## Zn and Si co-doped wurtzite GaN (8.33% and 8.33% of cation sites, respectively), (0001) film, equibiaxial strain +2%, one SQS realization (Ga₄₀Zn₄Si₄N₄₈), lowest unconstrained path found for polarization switching in 48 f.u.
HSE06 on r2SCAN+rVV10 geometries results
remark: not checked against measurements
ΔEsw (switching barrier): 92.5 meV per formula unit

## slab model of the tetragonal Hf₀.₅Zr₀.₅O₂ (100) surface (P42/nmc, free-standing, 8 cation layers), Miller indices referred to a 3.6 × 3.6 × 5.2 Å cell, alternating Hf and Zr planes, 5 H₂O adsorbed per 37 Å² cell on each surface
r2SCAN+rVV10 results
remark: not checked against measurements; it may have no barrier to the lower form; only metastable
energy measured from the monoclinic (P21/c) bulk and a reservoir of free H₂O at 0 K: -143.4 meV per cation
energy relative to the most stable structure found for this film: 6 meV per cation

## cubic platinum [Fm3̄m], vacancy-trapped sulfur
r2SCAN+rVV10 on rescaled r2SCAN geometries results
remark: not checked against measurements; run without spin, though r2SCAN would give the crystal moments; the small cell strains the interstitial, raising its energy
base-10 logarithm of the number of vacancies per host atom needed to bind half of the sulfur atoms at 100 °C: -30.3
base-10 logarithm of the number of vacancies per host atom needed to bind half of the sulfur atoms at 400 °C: -17.3
base-10 logarithm of the number of vacancies per host atom needed to bind half of the sulfur atoms at 800 °C: -11.3

## hydroxylated α-cristobalite SiO₂(101) (single silanols, 4.9 OH/nm²), reaction O-AlMe2* + H2O2 → O-AlMe(OMe)* + H2O (oxidant's insertion; following O-H* + AlMe3 → O-AlMe2* + CH4; the grafted Al is bonded to one O and one OH of the surface), A_cell = 1.63 nm²
HSE06-D3(BJ)//r2SCAN+rVV10 results
theoretical E_LUMO − E_HOMO of the thin slab before the step (surface states counted): 5.93 eV
ε_HOMO of the starting slab relative to the vacuum level: -7.30 eV
E_LUMO of the slab vs. vacuum (before the step): -1.37 eV
theoretical electronic gap of the thin slab model with its surface states following the reaction and release of any volatile product: 6.25 eV
highest occupied level of the slab relative to the vacuum level after the reaction and removal of any gaseous product: -7.61 eV
E_LUMO − E_vac of the slab after reaction, with any gaseous byproduct removed: -1.36 eV

## Y-doped tetragonal (P42/nmc) HfO₂ with Y on 12.5% of cation sites and compensating vacancies on 3.12% of O sites, epitaxial constraint: polar phase (111), biaxial strain +2%, orientation of lowest energy for this phase, 1 SQS, Hf₂₈Y₄O₆₂
PBEsol results
remark: not checked against measurements; the tetragonal cell is distorted, and is tetragonal only on average
theoretical energy gap (counting any defect levels): 4.16 eV

## freestanding (0001)-oriented α-Al₂O₃ (corundum structure, R3̄c) film 7 cation layers thick, indexed on a 4.8 × 4.8 × 13.0 Å cell, 2×2 cell, bare, doped with 2 N for O and 1 O vacancy per 78 Å² cell, dopants in the outermost cation layer
r2SCAN+rVV10 results
remark: this method missed its lab check
dopant segregation energy ΔE_seg from the middle of the film (negative when favoured): -0.592 eV per N

## gaseous P(SMe)3, name: tris(methanethiolato)phosphine
binary-encounter-Bethe (BEB) theory on G0W0 levels//ωB97X-D3(BJ) results
remark: not checked against measurements
Maxwellian electron-impact ionization rate coefficient at Te = 2 eV: 1.3e-15 m³/s
Maxwellian electron-impact ionization rate coefficient at Te = 3 eV: 8.5e-15 m³/s
Maxwellian electron-impact ionization rate coefficient at Te = 5 eV: 4.7e-14 m³/s
Maxwellian electron-impact ionization rate coefficient at Te = 10 eV: 2.1e-13 m³/s

## (111)-oriented copper with 1.5 × 10¹⁴ iodine atoms/cm² added to its bare surface, recoil ejection of I from the surface, primary knock-on atom I in the topmost position, 3 I–Cu bonds to the slab, directed along the normal toward vacuum, 0.66 nm² cell, 0 K
r2SCAN molecular dynamics results
remark: this method missed its lab check on differences between elements' cohesive energies; from the kinematics of one elastic head-on hit from behind, so not a sputtering threshold
lowest helium ion kinetic energy that can impart the threshold recoil: 25.8 eV
lowest neon ion kinetic energy that can impart the threshold recoil: 6.47 eV
lowest argon ion kinetic energy that can impart the threshold recoil: 4.21 eV
lowest krypton ion kinetic energy that can impart the threshold recoil: 3.20 eV
lowest xenon ion kinetic energy that can impart the threshold recoil: 3.06 eV
incident e⁻ energy at the onset of ejection by direct momentum transfer: 154 keV

## tetragonal ordered In₀.₅Al₀.₅P [P4̄m2], Re_Al defect
r2SCAN results
nearest-neighbour distance dNN of Re (neighbour: P), charge -1: 2.31 Å
Re off-site displacement, q = -1: 0.09 Å

## x = 1.75 composition of a-SiOₓ modeled by Si₄₀O₇₀, reaction Si-Si + NH3 → Si-NH2 + H-Si of one molecule with one Si-Si bond, molecule next to the bond, unreacted, typical Si–Si bond of 2.35 Å (attacked Si: 3 O, 1 Si, leaving Si: 3 O, 1 Si at 102°, 103°, 132° to the bond)
r2SCAN+rVV10 results
remark: the glass is a bond-switching model
partial charge of the attacked silicon from Bader analysis: 2.42 e
q_Bader(leaving Si): 2.48 e
Bader charge of the nitrogen from the molecule: -1.21 e
q_Bader(transferred H): 0.40 e

## orthorhombic hafnium oxide [Pca2₁], N_O-Al_Hf pair, charge +3, spin 1/2, on the O site with 3 Hf at a mean 2.10 Å, about C1 symmetry, nucleus: O with 1 N at 1.32 Å and 2 Hf at 2.16 to 2.52 Å, 1.32 Å from the atom with the most spin
HSE06 results
remark: the electron may be partly the host's own
PAW-sphere p spin population of the atom: 0.180 electrons

## SiO₂ on polar 4H-SiC surfaces, C atom (bonded to 1 N at 1.62 Å and 4 Si at 1.84 to 1.88 Å; bonded to the added N; 1.7 Å into the 4H-SiC from the interface at the Si face (0001) of 4H-SiC) at a C dangling bond (backed by three Si, a C adatom over a second-layer C) with N in place of the C (charge +2; 0.1 Å into the 4H-SiC from the interface at the Si face (0001) of 4H-SiC) in a stack
HSE06 ΔSCF results
remark: atoms' shifts narrowly missed their lab check; one small model of the interface
C 1s XPS peak shift toward higher binding energy relative to the mean line inside defect-free 4H-SiC: 2.37 eV